DFT results

crystal, space group, case, expt., theory, remark, result
CrV3, P4/mmm, "Nb_V (14-fold site), substitution level 1/24", -, r²SCAN, -, electronic density of states near the Fermi level (within about 0.4 eV) 1.314 states/eV per atom
Nb2C, P-3m1, -, "NbC0.5 (alloy, orthorhombic): band gap = 0 eV (a metal, no gap)", HSE, -, calculated band gap Eg 0.0 eV
Sn2Te2Se, R-3m, -, -, rVV10, -, volume per atom 31 Å³/atom
TiTaFeCo, F-43m, "(110) surface, 6.3 Å film", -, r²SCAN, doubtful, net magnetization 0.3 Bohr magnetons per atom
In6Cu3Co, P3m1, "Co_i[0], 30-site supercell, all Δμ = 0 relative to the elemental phases", -, r²SCAN+rVV10, -, E_f 0.9 eV
Ga2AlInP3Sb, Pm, -, -, GGA-PBEsol, -, formation energy -0.3 eV atom⁻¹
Co4Ni3, Immm, "(100) surface, 3.6 Å film", -, r²SCAN, -, mean distance to the closest neighbouring atom 2.304 Å; film thickness t from the outermost nuclear positions 2.284 Å; closest atom–atom distance 2.217 Å
Al4TaTi, Cmcm, "H_i[0], 36-site supercell, all Δμ = 0 relative to the elemental phases", -, HSE, doubtful: it includes the strain energy of another functional's geometry, E_f 0.6 eV